Computed values

Within HSE06, a neutral vacant P site (4-fold site) in tetragonal P3Pd7ScSr2 (No. 119) (26-atom cell, chemical potentials of the pure elements) (remark: doubtful: it includes the strain energy of another functional's geometry) is found to have an energy of formation of 2.65 eV.

A neutral O vacancy (3-fold site) in La4Zr3O12 (R-3) (38-atom cell, from the pure elements) was studied in MACE-MPA-0 (machine-learned potential), where its energy of formation equals 6.22 eV.

Within vdW-DF3-opt1, neutral Ta on the Mo site (site 1 of 4) in cubic Mo15Ta (No. 221) (supercell size: 32 atoms, chemical potential limit: Ta-rich) (remark: doubtful: it includes the strain energy of another functional's geometry) is found to have an energy of formation of -0.59 eV.

Within r²SCAN, a neutral vacant Zn site in rhombohedral Ag2SrZn (No. 166) (32-atom cell, chemical potentials of the pure elements) (remark: doubtful) is found to have an energy of formation of 1.07 eV.

Within PBEsol, a neutral As vacancy (site 3 of 3) in Ca2Pt3CuAs4 (P-4m2) (30-atom cell, from the pure elements) is found to have an energy of formation of 2.56 eV.

Within PBEsol, a neutral vacant Ni site (site 4 of 5) in orthorhombic Cu7Ni5 (No. 25) (supercell size: 48 atoms, chemical potential limit: Ni-rich) is found to have an energy of formation of 1.66 eV.

Within HSE06, a neutral Se vacancy (next to 1 Mg and 3 Zn) in MgZn4Se5 (I-4) (30-atom cell, from the pure elements) is found to have an energy of formation of 3.91 eV.

Within r2SCAN+D4, a neutral vacant P site (site 1 of 3) in triclinic AsGa7P3Sb3 (No. 1) (42-atom cell, chemical potentials of the pure elements) (remark: doubtful: it includes the strain energy of another functional's geometry) is found to have an energy of formation of 3.52 eV.

Within PET-OMat-S (machine-learned potential), neutral Cd on the Zn site (site 4 of 4) in trigonal CdMg3S8Zn4 (No. 156) (64-atom cell, chemical potentials of the pure elements) is found to have an energy of formation of 0.37 eV.

Within TM, neutral N on the B site in tetragonal BC4CsN4 (No. 88) (40-atom cell, chemical potentials of the pure elements) (remark: doubtful: it includes the strain energy of another functional's geometry) is found to have an energy of formation of 2.71 eV.

Neutral Pt on the In site in hexagonal InPt3 (No. 194) (supercell size: 24 atoms, chemical potential limit: In-rich) was studied in r2SCAN+SOC (remark: doubtful: it includes the strain energy of another functional's geometry), where its energy of formation equals 2.37 eV.

A neutral vacant Ga site in hexagonal GaHf4N2Zn (No. 187) (32-atom cell, chemical potentials of the pure elements) was studied in r2SCAN+SOC (remark: doubtful: it includes the strain energy of another functional's geometry), where its energy of formation equals 3.13 eV.

Within vdW-DF2, neutral Ca on the Zn site in rhombohedral CaNiSrZn (No. 160) (28-atom cell, chemical potentials of the pure elements) (remark: doubtful: it includes the strain energy of another functional's geometry) is found to have an energy of formation of 1.67 eV.

Within HSE06, a neutral vacant Mg site in monoclinic In9Mg2Sr3 (No. 12) (28-atom cell, chemical potentials of the pure elements) (remark: doubtful: it includes the strain energy of another functional's geometry) is found to have an energy of formation of 0.45 eV.

Within PET-OMat-S (machine-learned potential), a neutral H interstitial defect in tetragonal Fe4PdPt3 (No. 123) (32-atom cell, chemical potentials of the pure elements) is found to have an energy of formation of 0.22 eV.

Neutral Hg on the Se site in tetragonal HgSSe2Zn2 (No. 119) (30-atom cell, chemical potentials of the pure elements) was studied in WC (remark: doubtful: it includes the strain energy of another functional's geometry), where its energy of formation equals 2.55 eV.

Within LDA, a neutral vacant Sn site (site 2 of 4) in trigonal S3Se2Sn4Te3 (No. 156) (36-atom cell, chemical potentials of the pure elements) (remark: doubtful: it includes the strain energy of another functional's geometry) is found to have an energy of formation of 1.07 eV.

Within BEEF-vdW, neutral Zn on the Al site in orthorhombic AlY2Zn (No. 38) (24-atom cell, chemical potentials of the pure elements) (remark: doubtful: it includes the strain energy of another functional's geometry) is found to have an energy of formation of 0.20 eV.

Neutral In on the Sc site in tetragonal InMgNSc2 (No. 123) (30-atom cell, chemical potentials of the pure elements) was studied in r2SCAN+D3(BJ)-ATM, where its energy of formation equals 3.04 eV.

Within SCAN+rVV10, the neutral Bi self-interstitial in tetragonal Bi2Pd9Pt (No. 123) (24-atom cell, chemical potentials of the pure elements) (remark: doubtful: it includes the strain energy of another functional's geometry) is found to have an energy of formation of 2.36 eV.

Within PBEsol, a neutral Ni interstitial in BaIrNiAs2 (I-4m2) (25-atom cell, from the pure elements) is found to have an energy of formation of 1.15 eV.

Within WC, neutral Zn on the Se site (site 3 of 3) in triclinic Al2Se3TeZn (No. 1) (35-atom cell, chemical potentials of the pure elements) (remark: doubtful: it includes the strain energy of another functional's geometry) is found to have an energy of formation of 3.61 eV.

Within LDA, a neutral Co vacancy (next to 6 Co, 1 Cu and 7 Ti) in Ti3Co4Cu (R-3m) (32-atom cell, from the pure elements) (remark: doubtful: it includes the strain energy of another functional's geometry) is found to have an energy of formation of 1.59 eV.

The neutral Rb self-interstitial in cubic CoH6Rb3 (No. 225) (40-atom cell, chemical potentials of the pure elements) was studied in LDA (remark: doubtful: it includes the strain energy of another functional's geometry), where its energy of formation equals 3.53 eV.

Neutral Ru on the Mg site in cubic IrMgRuSn (No. 216) (32-atom cell, chemical potentials of the pure elements) was studied in PBEsol, where its energy of formation equals 1.91 eV.

Within r2SCAN+SOC, a neutral Pd-on-Sn antisite (site 3 of 3) in Sr2Pd3InSn4 (P-4m2) (30-atom cell, from the pure elements) (remark: doubtful: it includes the strain energy of another functional's geometry) is found to have an energy of formation of 0.54 eV.

Within HSE06, a neutral H interstitial defect in monoclinic GeO4Ti (No. 8) (36-atom cell, chemical potentials of the pure elements) (remark: doubtful: it includes the strain energy of another functional's geometry) is found to have an energy of formation of 0.35 eV.

Neutral Ca on the Sr site in orthorhombic CaGa2Ge2Sr2 (No. 71) (35-atom cell, chemical potentials of the pure elements) was studied in PET-OMat-S (machine-learned potential), where its energy of formation equals -0.04 eV.

A neutral Se vacancy (next to 3 W) in W3MoSe6Te2 (Imm2) (24-atom cell, from the pure elements) was studied in PBEsol (remark: doubtful: it includes the strain energy of another functional's geometry), where its energy of formation equals 3.12 eV.

Within MACE-MPA-0 (machine-learned potential), a neutral vacant Mn site in a sheet of AsMnS4 (36-atom cell, chemical potentials of the pure elements) is found to have an energy of formation of 4.20 eV.

Within optB88-vdW, neutral Mg on the Rh site in monoclinic CaMg8Rh4 (No. 12) (26-atom cell, chemical potentials of the pure elements) (remark: doubtful: it includes the strain energy of another functional's geometry) is found to have an energy of formation of 0.92 eV.

Within HSE06+D3(BJ), neutral Sb on the S site (6-fold site) in triclinic InSSbTe2 (No. 1) (30-atom cell, chemical potentials of the pure elements) (remark: doubtful: it includes the strain energy of another functional's geometry) is found to have an energy of formation of 1.37 eV.